First-principles data

r²SCAN gives TiNb5W2Al4 (I4mm, tetragonal) (+1.2% shear deformation between [110] and [001]) an electronic DOS in a window of about ±0.4 eV centered on the Fermi energy of 0.679 states/eV per atom, an energy relative to the unstrained structure of 0.509 meV atom⁻¹ and a τ of 0.838 GPa.

AM05 predicts that TiAu2 (I4/mmm, tetragonal) ((100) biaxial strain, ε∥ = +2.4%, ε⊥ = 0) has an electronic DOS in a window of about ±0.2 eV centered on the Fermi energy of 0.715 states/eV per atom, a mean Fermi velocity ⟨vF⟩ of 2.047 10⁵ m/s, a near-EF spin polarization of 28.22 % and a maximum site-projected spin moment of 0.286 μB.

HSE06+D3 gives ZrTeS4 (P2/m) (+1.8% shear strain between [100] and [010]) a calculated Eg (direct) of 1.612 eV, an energy relative to the unstrained structure of 0.113 meV atom⁻¹ and a τ of 0.089 GPa.

r²SCAN+rVV10 predicts that HfSeTe (P-3m1) has an electronic DOS in a window of about ±0.2 eV centered on the Fermi energy of 0.205 states/eV per atom.

HSE06 predicts that RuAg (P3m1, trigonal) has a calculated E_gap of 0.00 eV.

HSE06 predicts that Sr2TiPtO6 (I4/m) has a lattice parameter a of 5.512 Å, a c lattice constant of 7.871 Å, a ρ_calc of 7.142 g cm⁻³, a ⟨dNN⟩ of 2.077 Å and an average distance from Sr to its 12 nearest neighbors of 2.769 Å.

HSEsol predicts that LuCuSi (P63mc, hexagonal) (+3% biaxial strain parallel to (0001)) has a softest optical mode frequency at q = 0 (negative if unstable) of 98.38 cm-1.

PBEsol gives IrAg7 (Fm-3m) an electronic DOS in a window of about ±0.2 eV centered on the Fermi energy of 0.415 states/eV per atom.